According to DFT-HSE06, Y_Al in Al₇BN₈ (space group Cm, No. 8) (ordered compound, not a random alloy, Wyckoff site 4b, 4 × N at d_avg = 1.90 Å) has a nearest-neighbour Y–N distance, charge state +3 of 2.15 Å, a displacement of Y from the lattice site in charge state +3 of 0.37 Å, a nearest-neighbour Y–N distance, charge state +2 of 2.14 Å, a displacement of Y from the lattice site in charge state +2 of 0.33 Å, a nearest-neighbour Y–N distance, charge state 0 of 2.12 Å and a displacement of Y from the lattice site in charge state 0 of 0.08 Å. At the DD-RSH-CAM level, Y_Sc in ordered Sc₀.₁₂₅Al₀.₈₇₅N (space group Cm, No. 8) (atomically ordered alloy) shows a nearest-neighbour Y–N distance, charge state +2 of 2.10 Å, a displacement of Y from the lattice site in charge state +2 of 0.15 Å, a nearest-neighbour Y–N distance, charge state +1 of 2.13 Å and a displacement of Y from the lattice site in charge state +1 of 0.14 Å.